Simulation summary

At the GGA-PBE level, Ba3ZrTi2O9 (Cmmm) (-1.5% uniaxial strain along [100]) shows an energy relative to the unstrained cell of 2.613 meV/atom and a uniaxial stress, positive in tension of -3.881 GPa.

According to GGA-PBE, W2MoO9 (P-3m1) (+1.2% biaxial strain in the (0001) plane) has an energy relative to the unstrained cell of 3.249 meV/atom and a mean in-plane stress, positive in tension of 3.389 GPa.

According to GFN1-xTB (tight binding), wurtzite gallium nitride (P6_3mc) (biaxially strained by +3% in the (0001) plane, cell otherwise fixed) has an energy relative to the unstrained cell of 16.09 meV/atom and a mean in-plane stress, positive in tension of 6.144 GPa.

According to GGA-PBE, CdZn2S3 (R3) (-1% isotropic strain within the (0001) plane) has an energy relative to the unstrained cell of 1.916 meV/atom and a mean in-plane stress, positive in tension of -1.213 GPa.

According to MACE-MPA-0 (machine-learned potential), CdSeO3 (cadmium selenite) (Pnma) (+3.38% shear, axes [010] and [100]) has an energy relative to the unstrained cell of 0.760 meV/atom and a shear stress of 0.507 GPa.

At the LDA level, a nanosheet of InSe (indium monoselenide) (under an in-plane biaxial strain of +3%) shows an energy relative to the unstrained cell of 13.65 meV/atom and a mean in-plane stress, positive in tension of 2.003 N/m.

At the SevenNet-l3i5 (machine-learned potential) level, ordered In0.5GaAl0.5O3 (Cm) (+0.8% isotropic strain within the (001) plane) shows an energy relative to the unstrained cell of 1.080 meV/atom and a mean in-plane stress, positive in tension of 1.870 GPa.

According to GGA-PBEsol, cubic barium zirconate (Pm-3m) (-2% isotropic strain within the (111) plane) has an energy relative to the unstrained cell of 11.53 meV/atom and a mean in-plane stress, positive in tension of -6.436 GPa.

According to GFN1-xTB (tight binding), NbTi3C4 (R-3m) (+2% isotropic strain within the (0001) plane) has an energy relative to the unstrained cell of 10.98 meV/atom and a mean in-plane stress, positive in tension of 8.810 GPa.

At the EAM (force field) level, Co6PtNi (P-6m2) (+2% uniaxial strain along [11-20]) shows an energy relative to the unstrained cell of 1.927 meV/atom and a uniaxial stress, positive in tension of 2.604 GPa.

According to EAM (force field), CoNi2Cu4 (Imm2) (under uniaxial strain of +1.5% in the [010] direction) has an energy relative to the unstrained cell of 0.809 meV/atom and a uniaxial stress, positive in tension of 1.482 GPa.

At the GGA-PBEsol level, a nanosheet of ordered W0.5Mo0.5S1.5Se0.5 (εyy = +1.6%, other strain components zero, y in-plane and ⊥ shortest lattice vector) shows an energy relative to the unstrained cell of 2.974 meV/atom and a uniaxial stress, positive in tension of 2.128 N/m.